{"compound": "Pd-Bi compound PdBi2", "space_group": "I4/mmm", "system": "compare: structure", "method": "RPBE", "Eg (RPBE) [eV]": 0.00, "experiment": "band gap 0 eV (β, a metal, no gap)"}
{"compound": "strontium magnesium vanadium oxide Sr3MgV2O9", "space_group": "P-3m1", "system": "compare: mixture", "method": "RPBE", "Eg (RPBE) [eV]": 1.21}
{"compound": "Er-Pt compound Er3Pt2", "space_group": "P-3m1", "system": "compare: mixture", "method": "RPBE", "remark": "4f levels left out", "Eg (RPBE) [eV]": 0.00}
{"compound": "ScAlO3 perovskite", "space_group": "Pnma", "system": "compare: mixture", "method": "RPBE", "Eg (RPBE) [eV]": 4.65}